First-principles data

B2NP (space group P-4m2), +3% biaxial strain in the (110) plane, other dimensions held by PET-OMat-S (machine-learned potential) (remark: without LO-TO splitting) -> top zone-centre optical mode 908 cm^-1
trigonal Al3N2P (space group P3m1), +1.5% shear strain between [0001] and [11-20] by DFT (PBEsol) (remark: without LO-TO splitting) -> top zone-centre optical mode 746 cm^-1
tetragonal Ba2AuInO4 (space group P4/mmm) by MACE-MPA-0 (machine-learned potential) (remark: without LO-TO splitting) -> top zone-centre optical mode 619 cm^-1
WCo2B4 (space group Immm) by PET-OMat-S (machine-learned potential) (remark: without LO-TO splitting) -> top zone-centre optical mode 803 cm^-1
monoclinic CaScLiS3 (space group C2/m) by DFT (PBEsol) (remark: without LO-TO splitting) -> top zone-centre optical mode 444 cm^-1
monoclinic K2SnHfSe4 (space group P2/m), +1.12% shear strain between [100] and [010] by SOGGA (remark: without LO-TO splitting) -> top zone-centre optical mode 183 cm^-1
tetragonal Pb2CuO2F2 (space group I4/mmm) by HSE06 hybrid DFT (remark: without LO-TO splitting) -> top zone-centre optical mode 592 cm^-1
TiNiPt5 (space group P4/mmm) by EAM (force field) (remark: without LO-TO splitting) -> top zone-centre optical mode 249 cm^-1
SrIrCuZn (space group R3m), -0.5% uniaxial strain along [1-100] by r2SCAN meta-GGA (remark: without LO-TO splitting) -> top zone-centre optical mode 243 cm^-1
tetragonal HfNI (space group P4/nmm), on the lattice of ThNI by MACE-MPA-0+D3(BJ) (machine-learned potential) (remark: without LO-TO splitting) -> top zone-centre optical mode 502 cm^-1
rhombohedral HgAl4As4Se (space group R3m), on the lattice of HgGa4As4Se by PET-OMAD-S+D3(BJ) (machine-learned potential) (remark: without LO-TO splitting) -> top zone-centre optical mode 395 cm^-1
trigonal PtCu2 (space group P-3m1) by EAM (force field) (remark: without LO-TO splitting) -> top zone-centre optical mode 245 cm^-1
orthorhombic BaPdPt2O6 (space group Cmmm) by MACE-MPA-0 (machine-learned potential) (remark: without LO-TO splitting) -> top zone-centre optical mode 562 cm^-1
trigonal Ni2In3 (space group P-3m1), -1% biaxial strain in the (11-20) plane by r2SCAN meta-GGA (remark: without LO-TO splitting) -> top zone-centre optical mode 221 cm^-1
rhombohedral Cd2Mg5O7 (space group R3m) by MACE-MPA-0 (machine-learned potential) (remark: without LO-TO splitting) -> top zone-centre optical mode 594 cm^-1
tetragonal Hf2Ge (space group I4/mcm) by DFT (PBEsol) (remark: without LO-TO splitting) -> top zone-centre optical mode 257 cm^-1
rhombohedral Sc4Al3N7 (space group R3m) by PET-OMat-S (machine-learned potential) (remark: without LO-TO splitting) -> top zone-centre optical mode 709 cm^-1
In4CN2O (space group I-42m) by DFT (PBEsol) (remark: without LO-TO splitting) -> top zone-centre optical mode 637 cm^-1
SrMgAg5 (space group I-4m2), +1.5% uniaxial strain along [001], other dimensions held by r2SCAN meta-GGA (remark: without LO-TO splitting) -> top zone-centre optical mode 241 cm^-1
trigonal RbLiGeF6 (space group P312) by DFT (PBEsol) (remark: without LO-TO splitting) -> top zone-centre optical mode 585 cm^-1
tetragonal Hf3Se2 (space group I4/mmm) by r2SCAN+D3(BJ) (remark: without LO-TO splitting) -> top zone-centre optical mode 199 cm^-1
monoclinic TaWAl2 (space group Pm) by r2SCAN meta-GGA (remark: without LO-TO splitting) -> top zone-centre optical mode 374 cm^-1
L12 TiPd3, -1.5% biaxial strain in the (111) plane by SevenNet-l3i5 (machine-learned potential) (remark: without LO-TO splitting) -> top zone-centre optical mode 230 cm^-1
tetragonal CaPdAlSi2 (space group I-4m2), +1.2% biaxial strain in the (100) plane by HSE06 hybrid DFT (remark: without LO-TO splitting) -> top zone-centre optical mode 426 cm^-1